Computed values

compound  symmetry  method  calculated E$_{g}$ [eV]
La2AlGaO6  R-3  HSE06 hybrid DFT  5.97